{"compound": "zinc-blende gallium monoarsenide", "space_group": "F-43m", "system": "As antisite on the Ga site neighboring O replacing As (As_Ga–O_As), charge 0, spin 1/2, about C3v symmetry, nucleus: As with 4 Ga at 2.45 to 2.51 Å, 4.54 Å from the atom with the most spin, mean of 6 alike", "method": "r²SCAN on HSE06 geometries", "remark": "this charge is never the stable one; the cell is far too small for this state", "eQV_zz/h at the ⁷⁵As nucleus [MHz]": -28.1, "net spin within the atom's Voronoi cell [electrons]": 0.014}